LDA predicts that an NbOI2-type monolayer of NbOI2 (at +4% biaxial strain, in a form with the cell's two metals shifted opposite ways, on the polar form's lattice) (remark: not checked against measurements) has a total energy minus that of the polar form of 8.79 meV per 8-atom cell.